First-principles data

Task: estimate the r2SCAN result for WS2:Nb ([Nb] = 10^20.7 cm⁻³, growth temperature 800 °C, anion share 0.8).
Answer: log₁₀(p/cm⁻³) 20.70 and supersaturation in energy terms 0.0173 eV